Calculated properties

r2SCAN+rVV10 predicts that glassy GeSbSe (atomic ratio Ge:Sb:Se = 14:22:64) (remark: a learned potential made the glass; this method failed its lab check; its conductivities tend to be low) has a thermal conductivity at 300 K from Allen-Feldman theory of 0.145 W/m·K and a thermal diffusivity D at T = 300 K of 0.114 mm²/s.

r2SCAN+rVV10 gives glassy Ta16.9Ti11.2Nb2.1O69.8 (remark: a learned potential made the glass; this method failed its lab check; its conductivities tend to be low) a thermal conductivity at 300 K from Allen-Feldman theory of 0.777 W/m·K and a thermal diffusivity D at T = 300 K of 0.336 mm²/s.